Task: estimate the HSE06 on r2SCAN geometries result for an O atom (bonded to 2 In and 1 Ga at 1.95 to 2.14 Å) in amorphous oxide of In and Ga in the atomic ratio 1:1 (sample 1, generated by quenching, no defect introduced) (remark: such values missed their lab check; a learned potential made the glass).
Answer: quadrupole coupling C_Q of ¹⁷O 4.26 MHz

Q: What does transition-state theory on rev-vdW-DF2//r2SCAN+rVV10 (no better than guessing on published processes) give for the initial uptake of bis(cyclopentadienyl)ruthenium after the inhibitor acetic acid (100 Pa; a layer with a one-molecule gap in each cell wherever it stays) on clean TiN(100) versus amorphous SiO$_{2}$ with a surface OH density of 4.1 per nm² (under 10 Pa of precursor) (remark: this method missed its lab check on sticking probabilities; first steps on ideal surfaces, not a film's selectivity; one patch of a glass that a learned potential made; the slab has a lower form; this approach missed its lab check on selectivity; uptake on TiN(100) is rough)?
A: The log10 of the uptake rate on TiN(100) over that on SiO2 (150 °C) is 13.1.

Task: estimate the GGA-PBEsol result for Ti→Al substitution (Ti in place of Al) at the Σ3 (112)[1-10] symmetric tilt GB in CsCl-structure NiAl (solute concentration at the boundary of 1 atom/0.80 nm²) (remark: not checked against measurements).
Answer: Rice-Wang change in the work of separation per solute atom (negative if embrittling) (solute at its most stable site on either fracture surface) -0.05 eV

Task: estimate the r2SCAN on HSE06 geometries result for an aluminum atom occupying a silicon lattice site in α-quartz silicon dioxide (P3$_{2}$21, No. 154) (charge +1, spin 1, about C2 symmetry, nucleus: O with 2 Si at 1.59 to 1.64 Å, 2.55 Å from the atom with the most spin, mean of 2 alike) (remark: HSE06, which gave the structure, may spread the hole too far).
Answer: quadrupole coupling eQVzz/h of ¹⁷O -4.70 MHz and net spin on the atom (in its Voronoi cell) 0.073 electrons

Q: What does r²SCAN give for ZnO in the P63mc structure containing 5.9×10²⁰ fluorine impurities per cubic centimeter on 1.39% of the oxygen lattice positions (non-SOC calculation, ordered array of neutral impurities, host at its undoped r2SCAN lattice constants) (remark: not checked against measurements)?
A: The Fermi level above the conduction band edge is 0.863 eV.

Q: What does scalar-relativistic CCSD(T) give for a free pair of neutral carbon and sodium atoms (zero of energy at infinitely separated atoms, lowest electronic state obtained) (remark: not checked against measurements)?
A: The interaction energy (0.7 Å apart) is 66.35 eV, the interaction energy (0.8 Å apart) is 41.76 eV, the interaction energy (0.9 Å apart) is 27.50 eV, the interaction energy (1 Å apart) is 18.94 eV, the interaction energy (1.1 Å apart) is 13.40 eV and the interaction energy (1.2 Å apart) is 9.522 eV.

Task: estimate the r²SCAN result for a rhenium atom occupying a zirconium lattice site in m-zirconium oxide (total spin moment of 2 μB in the +1 charge state and 3 μB in the 0 charge state) (remark: a lower electronic state was found; the host also self-traps holes; from an extrapolated curve; such barriers missed their lab check, and real ones can be far lower).
Answer: classical capture barrier from the configuration-coordinate curves (hole capture at charge 0) 0.38 eV

Q: What does r2SCAN+rVV10 give for the reaction Hf(OtBu)4 → C16H35HfO4* + H* (by C-H scission; Hf(OtBu)4 = tetrakis(tert-butoxo)hafnium) at a full inhibitor layer of butanethiol (bound by BuSH → C4H9* + S* + ½ H2; 2.7 per nm²) on clean (110) surface of tungsten (simulation cell cross-section 1.48 nm²) (remark: not checked against measurements; an unconfirmed saddle; the inhibitors move aside, over an unknown barrier)?
A: The transition-state energy (relative to the separated reactants) is 0.83 eV, the activation barrier (from the adsorbed state) is 1.77 eV and the shift of the transition-state energy by the inhibitor (inhibited less uninhibited surface, each at its best site) is 3.74 eV.

Task: estimate the transition-state theory on rev-vdW-DF2//r2SCAN+rVV10 result for the reaction AlMe2(OiPr) → AlMe(OiPr)* + Me* (AlMe2(OiPr) = isopropoxodimethylaluminium) at a full inhibitor layer of bis(dimethylamino)dimethylsilane (bound by SiMe2(NMe2)2 → SiC6H17N2* + ½ H2; 1.9 per nm²), less one molecule per cell, on bare Ru(0001) (1.57 nm² cell, gas at 10 Pa) (remark: not checked against measurements; from a constrained structure, not a true saddle; with estimated vibrations).
Answer: Arrhenius activation energy of the reaction from the adsorbed state (250 °C) 0.07 eV, log10 of the rate constant of the reaction from the adsorbed state in s⁻¹ (250 °C) 12.4, log10 of the reverse rate constant in s⁻¹ (250 °C) 12.1 and log10 of the forward rate per site in s⁻¹, ignoring the reverse reaction (250 °C) 4.3

Q: What does LDA give for TiO$_{2}$ (anatase, 8 f.u.) with 2 of the Ti sites occupied by Pb and 2 of the O sites vacant (most stable ordering identified (P-1), optimized at zero stress, undistorted anatase axes labeled so that a ≤ b) (remark: not checked against measurements; the anatase cell is probably only metastable)?
A: The lattice constant a is 3.639 Å, the lattice constant b is 3.886 Å, the lattice constant c is 10.794 Å, the volume per formula unit is 37.78 Å³ and the largest deviation of a cell angle from 90° is 6.8 degrees.

Q: What does r²SCAN give for an O atom (bonded to 3 Ga; 3.05 Å from the defect) at an O vacancy (charge 0; the missing O was bonded to 2 Ga and 1 Zn; nearest metals Ga at 1.5 Å, Ga at 1.7 Å, Zn at 2.2 Å, Ga at 3.2 Å and Ga at 3.3 Å) in amorphous oxide of Ga and Zn in the atomic ratio 2:1 (remark: not checked against measurements; a learned potential made the glass; with the core hole its sign may differ)?
A: The initial-state O 1s binding-energy shift (relative to its element's mean in the defect-free film) is 0.34 eV and the initial-state O 1s binding-energy shift (relative to the same atom without the defect) is -0.17 eV.

Q: What does PBEsol ΔSCF on r2SCAN+rVV10 geometries give for a Hf atom (in C9H24HfN3O3; bonded to 3 N, and to 2 O of the surface) of the adsorbed product of the step O-Hf(NEtMe)3* + O3 → O-Hf(NEtMe)2(NMeCHMe-OOOH)* (earlier: Hf(NEtMe)4 binds at O-H and loses NEtMe as HNEtMe) on hydroxylated monoclinic HfO2(-111), with 2.3 terminal OH and 2.3 bridging OH per nm² (coverage 0.76 per nm²) (remark: not checked against measurements; the product may have lower forms; less sure for a transition metal in a compound)?
A: The core-level Hf 4f7/2 binding-energy shift (relative to Hf bonded to 4 N in gaseous Hf(NEtMe)4) is 0.65 eV.

Task: estimate the r²SCAN result for an O atom (bonded to 2 Ga and 2 Zn; 3.33 Å from the defect) at an O vacancy (charge 0; the missing O was bonded to 1 Ga and 2 Zn; nearest metals Zn at 1.4 Å, Ga at 1.5 Å, Zn at 2.2 Å, Ga at 3.2 Å and Ga at 3.5 Å) in amorphous oxide of Ga and Zn in the atomic ratio 1:2 (remark: not checked against measurements; a learned potential made the glass; with the core hole its sign may differ).
Answer: initial-state O 1s binding-energy shift (relative to its element's mean in the defect-free film) 0.38 eV and initial-state O 1s binding-energy shift (relative to the same atom without the defect) 0.10 eV

Q: What does RPBE ΔSCF on r2SCAN+rVV10 geometries give for a C atom (bonded to 3 H and Si; one of 3 alike) of intact adsorbed SiMe3(NMe2) on bare cubic TaN(100), distorted (coverage 0.65 per nm²) (remark: not checked against measurements; the thin slab distorts; the surface is metastable, as it has a lower form; the slab is probably too thin, so it may be 0.4 eV off; at best metastable, as a reacted form is lower; the hole is probably overscreened in this small cell)?
A: The core-level C 1s binding-energy shift (relative to C bonded to 3 H and Si in gaseous SiMe3(NMe2), after adding the adsorbate-free surface's work function) is -1.09 eV.

Task: estimate the scalar-relativistic r2SCAN result for an isolated pair of neutral Ne and Br atoms (lowest electronic state found, head-on collision, by centre-of-mass energy) (remark: not checked against measurements).
Answer: distance of closest approach (at 1000 eV) 0.4455 Å and distance of closest approach (at 3000 eV) 0.2921 Å

Task: estimate the HSE result for a Si dangling bond (backed by three Si) near the interface of HfO2/nitrided SiO2 on Si(001) (d = 1.1 Å into Si, interface 1: upper Si(001)/SiO$_{2}$) (remark: one site in one model).
Answer: net spin moment (charge state -1) 0.00 μB, length of the Si atom's shortest bond, to Si (charge state -1) 2.313 Å and intrinsic atomic orbital (IAO) charge of the Si atom (charge state -1) -0.17 e

Q: What does rev-vdW-DF2 give for TiCpCl3 adsorbed on N/Ti-terminated TiN(100) (remark: this method missed its lab check on binding energies)?
A: The harmonic free energy of adsorption at 10 Pa (200 °C) is -0.60 eV, the harmonic free energy of adsorption at 10 Pa (300 °C) is -0.33 eV and the harmonic free energy of adsorption at 10 Pa (400 °C) is -0.07 eV.

Q: What does GGA-PBEsol give for Ca$_{3}$Ti$_{2}$O$_{7}$ (Cmc2$_{1}$, No. 36) (remark: the same calculation in r2SCAN+rVV10 missed its lab check; the cell is polar, so this may be a frozen ferroelectric's response)?
A: The static dielectric constant (at 0 K) is 69.2.

Task: estimate the binary-encounter-Bethe (BEB) theory on Hartree-Fock orbitals with an ωB97M-V threshold result for gaseous TeCl2 (name: tellurium dichloride) (remark: not checked against measurements).
Answer: electron-impact ionization rate coefficient (Maxwellian electrons, kT = 2 eV) 4.4e-16 m³/s, electron-impact ionization rate coefficient (Maxwellian electrons, kT = 3 eV) 3.1e-15 m³/s, electron-impact ionization rate coefficient (Maxwellian electrons, kT = 5 eV) 1.8e-14 m³/s and electron-impact ionization rate coefficient (Maxwellian electrons, kT = 10 eV) 8.6e-14 m³/s

Q: What does ωB97M-V//ωB97X-D3(BJ) give for bond cleavage in isolated IrH(CO)$_{3}$⁻ giving IrH(CO)$_{2}$⁻ + CO (remark: not checked against measurements)?
A: The dissociation energy at 0 K is 1.67 eV.

Task: estimate the ωB97M-V//ωB97X-D3(BJ) result for the reaction SiF(NH$_{2}$)$_{3}$⁺(g) → SiF(NH$_{2}$)$_{2}$(g) + NH$_{2}$⁺(g) (remark: not checked against measurements).
Answer: dissociation energy at 0 K 7.04 eV

Q: What does r²SCAN give for an O atom (bonded to 2 In and 2 Zn; 3.27 Å from the defect) at an O vacancy holding one H (charge -1; as H on metal; the missing O was bonded to 2 In and 1 Zn; nearest metals In at 1.6 Å, In at 2.1 Å, In at 2.2 Å, Zn at 2.6 Å and Zn at 3.1 Å) in non-crystalline In–Ga–Zn oxide with [In]:[Ga]:[Zn] = 3:1:1 (remark: such values missed their lab check; a learned potential made the glass; it may ionize in a larger cell; metals trap two of the electrons, and in HSE06 such forms are almost never as stable as charge +1)?
A: The quadrupole coupling C_Q of ¹⁷O is -2.60 MHz and the field-gradient asymmetry η is 0.82.

Task: estimate the PBEsol on HSE06 geometries result for interstitial Ca in diamond cubic Si (Fd-3m) (charge +1, spin 1/2, about C3v symmetry, nucleus: Si with 4 Si at 2.35 to 2.36 Å, 4.56 Å from the atom with the most spin, mean of 3 alike) (remark: probably depends on the cell's size).
Answer: net spin on the atom (in its Voronoi cell) 0.006 electrons

Task: estimate the DLPNO-CCSD(T)/CBS//B3LYP-D4 plus ωB97M-V/SMD solvation result for the aqueous-phase reaction of HF$_{2}$⁻ with Si(OH)$_{2}$F-SiH$_{3}$ (Si cluster model) that breaks the Si-Si bond (3 additional explicit water molecules, 1 M etchant, associative mechanism) (remark: this method missed its lab check; in ωB97M-V/SMD it lies below a neighboring minimum, so is no barrier from that side).
Answer: Gibbs energy of the third transition state relative to the separated reactants (H transfer, 25 °C) 42.6 kJ/mol